Formula & Space group & System & Theory & Remark & Result \\
\hline
H-type La₂Si₂O₇ & - & +1.6% uniaxial strain along [010] & GGA-PBEsol & without LO-TO splitting & highest zone-center phonon frequency 1000 cm-1 \\
In₃BAs₄ & R3̄m, #166 & at 6 GPa & r²SCAN & - & volume 19.0 Å³/atom \\
Mg2In2S3Te2 & P-3m1 & - & r2SCAN+D3(BJ) & - & lattice constant a 4.043 Å; lattice constant c 16.52 Å; density 4.469 g/cm³; mean distance to the nearest neighbour 2.562 Å \\
In₂CuAgSe₄ & I4̄2m, #121 & - & GGA-PBEsol & - & volume 25.6 Å³/atom \\
C₅FeO₅ & C2/c, #15 & +1% biaxial strain in the (001) plane & HSE06+D3 & - & mean electron effective mass 3.51 m_e \\
SnSeHBr & R3m & - & DFT-LDA & - & lowest optical phonon at the zone centre (negative if imaginary) 32.22 cm⁻¹ \\
GaAu₂S₃ & Cc, #9 & - & GGA-PBEsol & - & mean distance from the S site to its 4 nearest neighbours 2.484 Å \\
MoIr3 & P63/mmc & -1.5% biaxial strain in the (0001) plane & r²SCAN & - & energy relative to the unstrained cell 15.75 meV/atom; mean in-plane stress, positive in tension -12.01 GPa \\
YSc₃N₂ & P6₃/mmc, #194 & at 8 GPa & r²SCAN & - & change in volume -7.080 % \\
theta-TaN & - & +2.25% shear strain between [1-100] and [11-20] & SG4 & - & density of states within about 0.2 eV of the Fermi level 0.029 states/eV per atom; energy relative to the unstrained cell 3.879 meV/atom; shear stress 5.265 GPa \\
Cd2Ga2Sn3 & P-1 & - & r²SCAN & - & formation energy 0.14 eV/atom \\
Mo₃WS₂Se₆ & P3m1, #156 & - & r2SCAN+rVV10 & - & volume 20.0 Å³/atom \\
Hf₂NbCr₃N₆ & P3m1, #156 & - & DFT-LDA & - & net magnetic moment 0.55 μB/atom \\
In₄Mn₄Nb₃Ta₅ & I4mm, #107 & - & r²SCAN & - & volume 17.0 Å³/atom \\
MoSrF₆ & R3̄, #148 & - & r²SCAN & - & volume 20.8 Å³/atom \\
Cd2AlIn3Se8 & R-3m & - & BEEF-vdW & - & computed smallest direct gap 0.518 eV \\